formula; symmetry; system; functional; remark; result
Cs3K2AgBi2; C2/m; -; DFT-PBEsol; -; volume 42 Å³/atom
triclinic BaLaZnNbO6; P1; neutral oxygen vacancy (site 2 of 6), 40-atom host supercell, chemical potentials taken from the elemental phases; DFT-HSE06; -; formation energy 5.3 eV
Ba3Ti2MnO9; P-3m1; neutral O vacancy (next to 2 Ti), 45-atom cell; vdW-DF2; -; "net spin moment of the cell 9 μB; largest spin moment on one atom 3.418 μB"
monoclinic Cs3TlK4S4; Pm; -; DFT-HSE06; doubtful: it includes the strain energy of another functional's geometry; formation energy -1.0 eV/atom